First-principles data

Q: What does r²SCAN give for YLuSc8Ga2N12 (C2/m)?
A: The volume per atom is 11.6 Å³/atom.

Q: What does PET-OMAD-S (machine-learned potential) give for the magnesium zinc oxide Mg2ZnO3 (Immm) (biaxially strained by -0.8% in the (010) plane)?
A: The volume per atom is 9.4 Å³/atom.

Task: estimate the GGA-PBEsol result for HfMn6Sn6 (P6/mmm) (-0.75% uniaxial strain along [0001]).
Answer: magnetization M 0.97 Bohr magnetons per atom

Task: estimate the GGA-PBE result for a two-dimensional (2D) nanosheet of WSeTe.
Answer: calculated lowest direct bandgap 1.437 eV

Q: What does GGA-PBEsol give for the titanium niobium nitride Ti2NbN3 (C2/m) (biaxially strained by -3% in the (001) plane)?
A: The volume per atom is 9.4 Å³/atom.

Task: estimate the GGA-PBEsol result for AlNO4 (P3221).
Answer: E_f -1.12 eV atom⁻¹

Q: What does GGA-PBE give for SnC (tin monocarbide) (P63mc)?
A: The effective mass of electrons is 0.10 m_0.

Task: estimate the GGA-PBEsol result for the scandium indium oxide ScIn3O6 (Cm).
Answer: effective mass of electrons 0.25 m_0

Q: What does rVV10 give for Hf3Co3GeSi2 (P-6)?
A: The magnetization M is 0.08 Bohr magnetons per atom.

Task: estimate the MACE-MPA-0 (machine-learned potential) result for the cesium bismuth oxide CsBiO2 (P4mm) (remark: without LO-TO splitting).
Answer: highest Γ-point phonon frequency 299 cm-1

Task: estimate the GGA-PBE result for the platinum nickel silicide PtNiSi2 (Pmn21) (biaxially strained by -2% in the (001) plane).
Answer: longest center-to-vertex distance in the Pt coordination polyhedron 2.857 angstrom and lattice strain Δd/d_0 of the (001) planes 2.057 %

Task: estimate the GGA-PBE result for SrTiO3 (strontium titanium oxide) (R3m).
Answer: calculated E_gap 2.12 eV
In experiments on SrTiO3 (perovskite), the band gap is 3.2 eV (approximate value).